r2SCAN meta-GGA run on CuMgNi (P3m1, trigonal) finished: N(E) within ~0.2 eV of E_F = 0.601 states/eV per atom